Simulation summary

rock salt titanium nitride [Fm-3m], -1.2% uniaxial strain along [111] | PBE (remark: without LO-TO splitting) | highest optical phonon frequency at Γ: 516 cm^-1
orthorhombic ordered W0.5Mo0.5O3 [Cmm2] | MACE-MPA-0 (machine-learned potential) (remark: without LO-TO splitting) | highest optical phonon frequency at Γ: 964 cm^-1